First-principles data

Task: estimate the PBEsol result for Y3GaN4 (space group P-4m2, tetragonal).
Answer: second-order elastic constant C33 126.3 GPa, second-order elastic constant C44 45.30 GPa, ν (Hill average) 0.386, longitudinal sound speed in the polycrystalline material 5.703 km/s, speed of sound (shear waves, polycrystal) 2.462 km/s and elastic-constant Debye temperature TD 328.4 K

Q: What does PBEsol give for AlB2-type YB2 (space group P6/mmm)?
A: The second-order elastic constant C33 is 350.3 GPa, the second-order elastic constant C44 is 171.8 GPa, the ν (Hill average) is 0.146, the longitudinal sound speed in the polycrystalline material is 8.640 km/s, the speed of sound (shear waves, polycrystal) is 5.561 km/s and the elastic-constant Debye temperature TD is 797.9 K.

Task: estimate the PBEsol result for SnGeO4 (space group I-4m2).
Answer: second-order elastic constant C33 229.2 GPa, second-order elastic constant C44 56.54 GPa, ν (Hill average) 0.330, longitudinal sound speed in the polycrystalline material 6.535 km/s, speed of sound (shear waves, polycrystal) 3.290 km/s and elastic-constant Debye temperature TD 477.6 K

Q: What does PBEsol give for NbRuPtTi (space group P4mm, tetragonal)?
A: The second-order elastic constant C33 is 339.0 GPa, the second-order elastic constant C44 is 85.70 GPa, the orientationally averaged unscreened plasma frequency is 3.865 eV, the unscreened plasma energy in the basal plane is 4.458 eV, the unscreened plasma frequency along c is 2.254 eV and the product of resistivity and electron mean free path, averaged over directions is 18.34 10⁻¹⁶ Ω m².